DFT results

InPd7 (No. 225) was studied in DFT (r2SCAN), where its volume per atom equals 15.4 Å³ per atom. Within r2SCAN+rVV10, GeIBr2 (No. 12) is found to have a volume per atom of 37.4 Å³ per atom.